intermetallic SrPtAu₁₁ in P-1, nickel on the gold site (next to 11 Au, 1 Pt and 1 Sr), 1/22 substitution by HSE06 hybrid DFT => density of states within about 0.4 eV of the Fermi energy 0.278 states/eV per atom
AlB2-type magnesium diboride, bismuth on the magnesium site, with 12.5% bismuth by TM => density of states within about 0.4 eV of the Fermi energy 0.217 states/eV per atom
intermetallic YRuZn₂ in I4/mmm, mercury on the zinc site, 1/16 substitution by HSE12s => density of states within about 0.4 eV of the Fermi energy 0.267 states/eV per atom
B₃InSb₃As in Pmm2 by optPBE-vdW => density of states within about 0.4 eV of the Fermi energy 0.238 states/eV per atom
manganese iron cobalt germanide MnFe₅CoGe in Pm by r2SCAN meta-GGA => density of states within about 0.4 eV of the Fermi energy 0.517 states/eV per atom, spin polarisation in the vicinity of the Fermi level -22.01 %, largest on-site spin moment 3.259 Bohr magnetons, excess enthalpy over a mechanical mixture of R-3m Fe₆CoGe and R-3m Mn₆CoGe 14.34 meV/atom
Pt2PdSe6 in P-31m by r2SCAN meta-GGA => density of states within about 0.4 eV of the Fermi energy 0.262 states/eV per atom
Mo₂Ru₃Si₃Ge₂ in P2/m, neutral germanium-on-silicon antisite (next to 2 Ge, 4 Mo, 4 Ru and 4 Si), supercell of 30 atoms by DFT (PBEsol) => density of states within about 0.4 eV of the Fermi energy 0.627 states/eV per atom
intermetallic Ag₁₃In₃ in Amm2 by HSE06 hybrid DFT (remark: doubtful) => density of states within about 0.4 eV of the Fermi energy 0.229 states/eV per atom
intermetallic Hf₄Ti₄Ni₃Pd in Pm by TASK => density of states within about 0.4 eV of the Fermi energy 0.725 states/eV per atom
MgAu3Cu in C2/c, Pb substituting for Mg, 1 in 6 by HSE06 hybrid DFT => density of states within about 0.4 eV of the Fermi energy 0.236 states/eV per atom
ordered PtSSe₀.₅Te₀.₅ in Cm, neutral sulfur-on-platinum antisite (next to 3 S, 1 Se and 2 Te), supercell of 36 atoms by r2SCAN+D3(BJ) => density of states within about 0.4 eV of the Fermi energy 0.195 states/eV per atom
intermetallic Ta₂Co in I4/mcm by rev-vdW-DF2 => density of states within about 0.4 eV of the Fermi energy 0.915 states/eV per atom
intermetallic VCuZn₆ in P4/mmm, neutral vacancy on the vanadium sublattice, supercell of 32 atoms by r2SCAN meta-GGA (remark: doubtful) => density of states within about 0.4 eV of the Fermi energy 0.314 states/eV per atom, spin polarisation in the vicinity of the Fermi level 15.91 %, cell spin magnetic moment 1.503 Bohr magnetons, largest on-site spin moment 1.714 Bohr magnetons
intermetallic Sr₂Au₃CuGa₄ in C222, neutral vacancy on the gold sublattice (4-fold site), supercell of 30 atoms by vdW-DF2 => density of states within about 0.4 eV of the Fermi energy 0.467 states/eV per atom
V7W2Mo2 in C2/m by r2SCAN+SOC => density of states within about 0.4 eV of the Fermi energy 1.079 states/eV per atom
iron aluminum germanide Fe₆AlGe in P-6m2, neutral vacancy on the iron sublattice (site 2 of 2), supercell of 24 atoms by HSE06 hybrid DFT => density of states within about 0.4 eV of the Fermi energy 0.359 states/eV per atom, spin polarisation in the vicinity of the Fermi level -32.02 %, cell spin magnetic moment 46.8 Bohr magnetons, largest on-site spin moment 2.999 Bohr magnetons